First-principles data

- tetragonal UIrSi$_3$ (I4mm), point defect $\mathrm{Pt_{Ir}}$, site fraction 1/5: hybrid DFT (HSE06) N(E) within ~0.4 eV of E$_F$ 0.303 states/eV per atom, near-E$_F$ spin polarization 20.08 %, net spin magnetic moment per cell 13.6 μ_B, highest spin magnetic moment among all atomic sites 2.441 μ_B
- hexagonal TiHf$_8$ (P6/mmm): r²SCAN+rVV10 N(E) within ~0.4 eV of E$_F$ 0.874 states/eV per atom
- tetragonal Zr$_5$AgIn$_4$ (P4/mmm), point defect $\mathrm{Ge_{In}}$ (site 1 of 2), site fraction 1/16: DFT (PBEsol) N(E) within ~0.4 eV of E$_F$ 0.679 states/eV per atom
- niobium gallium carbide MAX phase, point defect $\mathrm{Zn_{Ga}}$, site fraction 1/8: DFT (PBEsol) N(E) within ~0.4 eV of E$_F$ 0.395 states/eV per atom